First-principles data

amorphous indium gallium oxide with an atomic In:Ga ratio of 1:2, O atom (bonded to 1 In and 2 Ga; 2.82 Å from the defect) at interstitial H (charge -1; as H on metal; nearest metals In at 1.9 Å, In at 1.9 Å, Ga at 2.7 Å, Ga at 2.8 Å and Ga at 3.3 Å)
functional: r2SCAN
remark: not checked against measurements; a learned potential made the glass; usually not the lowest form at this charge; without the cell's charged background, about 0.2 eV higher per unit of positive charge; with the core hole its sign may differ
initial-state O 1s core-level shift (CLS) from the mean O binding energy in the defect-free film: -0.51 eV
initial-state contribution to the O 1s binding energy shift, referenced to the same atom with no defect present: -0.10 eV

bare W(110), imidazole adsorbed, 1.13 nm² cell
functional: rev-vdW-DF2//r²SCAN+rVV10
remark: this method missed its lab check on desorption
adsorption energy of the intact molecule, negative when bound: -2.49 eV

Ag5Pb2O6 in P-31m, r2SCAN structure
functional: LAK
average Fermi velocity: 6.14 ×10⁵ m/s

gaseous ZnEt2(thf)⁺, doublet, cation of: diethyl(tetrahydrofuran)zinc
functional: ωB97X-D3(BJ)
highest Hirshfeld spin population on one ethyl ligand: 0.70
Hirshfeld spin population on the tetrahydrofuran ligand: 0.01

missing oxygen atom near the interface of o-Hf<sub>0.5</sub>Zr<sub>0.5</sub>O<sub>2</sub>(100) on a-SiO<sub>2</sub>, 1.8 Å into the amorphous SiO2 from interface 1, total charge 0, reaction: Si-Si + H2O → Si-OH + H-Si
functional: r2SCAN
remark: one path at one site in one model; the bonds that change differ from those named; only H's modes are counted; not checked against measurements
zero-point energy contribution to the forward reaction barrier for hydrogen (¹H): -0.142 eV
ZPE correction to the forward barrier (D): -0.101 eV
change in reverse barrier height due to zero-point energy, H case: -0.076 eV
zero-point energy correction to the reverse barrier for deuterium: -0.054 eV
ΔZPE of reaction for H: -0.066 eV
change in reaction energy due to zero-point energy, deuterated: -0.047 eV

β-Si<sub>3</sub>N<sub>4</sub>, nitrogen–silicon divacancy (V<sub>N</sub>–V<sub>Si</sub>), N site type: 3 × Si at mean 1.73 Å, spin polarization 1 μB at q = 0 and 0 μB at q = -1, metastable minimum used for q = -1
functional: HSE06
remark: such barriers missed their lab check, and real ones can be far lower
E<sub>b</sub> (Marcus), hole capture, q = -1: 0.22 eV

amorphous indium gallium zinc oxide with an atomic ratio of In:Ga:Zn = 3:1:1, 14 Ga atoms, sample 1, generated by quenching, no defect introduced
functional: r2SCAN
remark: not checked against measurements; a learned potential made the glass
mean initial-state Ga 1s BE shift of the 6 atoms with 4 O nearest neighbors (vs. the overall Ga mean): 0.16 eV
mean initial-state Ga 1s BE shift of the 7 atoms with 5 O nearest neighbors (vs. the overall Ga mean): -0.11 eV

gaseous PO2I, name: iododioxophosphorus
functional: ωB97X-D3(BJ)
harmonic frequency ω_1 (of 6 modes, lowest first): 226 cm^-1
harmonic frequency ω_2 (of 6 modes, lowest first): 288 cm^-1
harmonic frequency ω_3 (of 6 modes, lowest first): 364 cm^-1
harmonic frequency ω_4 (of 6 modes, lowest first): 514 cm^-1
harmonic frequency ω_5 (of 6 modes, lowest first): 1187 cm^-1
harmonic frequency ω_6 (of 6 modes, lowest first): 1493 cm^-1

MgO in Fm-3m, P atom occupying an O lattice site (P<sub>O</sub>), charge -1, atom: Mg with 5 O at 1.98 to 2.19 Å and 1 P at 2.27 Å, 2.3 Å from the defect
functional: HSE06 ΔSCF on r²SCAN geometries
remark: such values missed their lab check, which had only other elements; the frozen core may make Mg's shifts 10 to 20% too large
binding-energy shift of the Mg 2p photoemission peak from its position in the defect-free material: -1.04 eV

V_O in a-InGaZnO<sub>4</sub> (cooling rate 270 K/ps), 168-atom model no. 8, E<sub>F</sub> = E<sub>CBM</sub>, chemical potential from ½O<sub>2</sub>
functional: HSE06 (relaxed in HSE06)
remark: a learned potential made the glass; not checked against measurements
formation energy E^f[X^q] of the lowest-energy site, q = 0: 2.40 eV

polar orthorhombic (Pca21) HfO2 with Pb on 3.12% of the cation sites and compensating vacancies on 1.56% of the O sites, stress-free, one quasi-random Hf31PbO63 cell, single domain, axis 1 the long one and 3 along the polarization as counted from fluorite
functional: r²SCAN+rVV10
remark: not checked against measurements
piezoelectric strain constant d<sub>33</sub>: -1.9 pm/V
piezoelectric strain constant d<sub>31</sub>: -2.6 pm/V
piezoelectric strain constant d<sub>32</sub>: -2.5 pm/V
piezoelectric strain constant d<sub>15</sub>: -2.5 pm/V
piezoelectric strain constant d<sub>24</sub>: 6.5 pm/V
d<sub>33,f</sub> with in-plane substrate clamping, along c: -3.46 pm/V

Co(CO) adsorbed on the Co/Si termination of CoSi<sub>2</sub>(110)
functional: optB88-vdW//rev-vdW-DF2
remark: the same calculation in rev-vdW-DF2 missed its lab check
reaction energy to form it from solid cobalt and gaseous CH<sub>4</sub>, H<sub>2</sub>O and H<sub>2</sub>: 0.08 eV